First-principles data

We ran PBEsol on Cs1 F6 Ga1 Zn1 (space group P312) and found that its volume per atom is 17.5 A^3/atom. We ran PBEsol on Ag3VTe4 (space group P-43m) and found that its elastic tensor component C44 is 6.49 GPa, its VRH Poisson's ratio is 0.326, its longitudinal sound velocity vl (polycrystalline) is 2.345 km s⁻¹, its transverse elastic wave velocity in the polycrystal is 1.192 km s⁻¹ and its Debye temperature derived from elastic moduli is 126.9 K.